First-principles data

According to r2SCAN+SOC, BeHg3TeS3 [R3m] has an enthalpy of mixing ΔH_mix from the P-43m end members BeHg3Te4 and BeHg3S4 of 20.79 meV/atom.